First-principles data

HSE06 predicts that carbon on the silicon site near the interface of SiO2 with the polar faces of 4H-SiC (model 3) (amorphous SiO2 on 4H-SiC(0001) (Si face), interface no. 1, 1.7 Å from the interface into the SiO2, site with 4 O nearest neighbours) (remark: one site in one model; a metastable level; this method missed its lab check; includes rebonding) has an optical charge-transition level from charge -2 to -1, relative to the 4H-SiC VBM of 0.34 eV, a lattice relaxation energy following the vertical -2 → -1 transition of 1.97 eV and a total mass-weighted displacement, -1/-2 of 7.8 amu^½ Å.